Q: What does DFT (r2SCAN) give for O vacancy with 2 added H atoms near the amorphous La2O3/amorphous SiO2 interface (at a depth of 6.0 Å in amorphous SiO2 from interface 1) (remark: one site in one model; not checked against measurements)?
A: The binding energy (positive if bound) relative to 2 separate atoms of interstitial H 3.5 Å into the amorphous SiO2 (Fermi level at mid-gap of amorphous La2O3) is 1.36 eV and the binding energy (positive if bound) relative to 2 separate atoms of interstitial H 3.5 Å into the amorphous SiO2 (Fermi level at the CBM of amorphous La2O3) is 0.81 eV.